We ran DFT-HSE06 on a Ti-on-Mo substitution in TaMoAs₂ in #164 (substitution level 1/9) and found that its substitution energy is -1.85 eV.
When a neutral Mg monovacancy in Mg₂Pt₃Pd₈ in #2 (cell size N_atoms = 26) is calculated with DFT-r2SCAN, the mean radial displacement of the defect's first coordination shell (positive outward) is -0.035 Å and the max. displacement of host atoms is 0.092 Å.
We ran HISS on a Ti-on-Zr substitution (site 3 of 4) in HfZr₄C₂N₃ in #107 (substitution level 1/20) and found that its DOS near EF (about ±0.4 eV) is 0.203 states/eV per atom.
We ran DFT-r2SCAN on an Y-on-W substitution in WAl₅ in #182 (substitution level 1/8) (remark: doubtful) and found that its substitution energy is 1.55 eV.
When NbAu2 in Cmcm is calculated with PET-MAD-S 1.6 (machine-learned potential) (remark: without LO-TO splitting), the maximum zone-center phonon frequency (no LO-TO splitting) is 187 cm⁻¹.
We ran DFT-r2SCAN on the (110) face of Ba₂Nb₂O₇ in #12 (d_slab = 12.4 Å) and found that its specific surface energy is 0.48 J m-2.
In the lab, KBr (Fm-3m) shows an ionisation energy of 8.37 eV (photoelectric threshold). We ran mTASK on the (001) face of rock-salt KBr (d_slab = 19.7 Å) and found that its IP is 6.33 eV.
When CsCNSe in Pnma is calculated with HSEsol, the calculated VBM–CBM gap is 4.66 eV.
When a neutral Si-on-Ge antisite (next to 4 Ge) in Ge3Si2 in I41/amd (30-atom cell, Ge-rich) is calculated with rMS-RPBEl (remark: doubtful: it includes the strain energy of another functional's geometry), the defect formation energy is -0.02 eV.
We ran DFT-r2SCAN on an In-on-Pt substitution in Cu3Au-type TiPt₃ (dopant: In, 4.17%) and found that its unit-cell parameter a is 3.935 Å, its avg. dopant–NN distance (12 neighbors) is 2.828 Å and its volume change per atom is 1.102 %.
We ran BLYP on a (001) film of Sc5Bi4Se (about 15 Å thick (on the ordered crystal's own axes)) and found that its electron work function is 3.61 eV.
When a neutral Nb monovacancy in a sheet of Nb₃Br₈ (33-atom cell, Br-rich growth conditions) is calculated with DFT-PBEsol, the defect formation energy is -2.27 eV.
When Ti₂HfCN₂ in #164 is calculated with HSE03, the DOS near EF (about ±0.4 eV) is 0.282 states/eV per atom, the Hill-averaged shear modulus GH is 199.8 GPa, the Young's modulus E in the Hill approximation is 484.9 GPa, the elastic stiffness constant C11 is 542.3 GPa, the elastic stiffness constant C12 is 146.4 GPa and the elastic stiffness constant C13 is 159.3 GPa.
When the (112̄0) face of RbGdO₂ in #166 (d_slab = 5.3 Å) is calculated with DFT-PBEsol, the maximum atom-resolved spin moment is 6.847 Bohr magnetons.
When RuIrO₄ in #109 is calculated with DFT (LDA), the bulk modulus is 322 GPa.
We ran DFT (LDA) on a sheet of CoCl₃ in #148 (1 ML) and found that its IP is 6.64 eV.